Simulation summary

We ran DFT-LDA on MgCd2HgSe4 in Amm2, orthorhombic (remark: doubtful: the gap is so narrow that the bands may be inverted) and found that its me* is 0.03 m₀.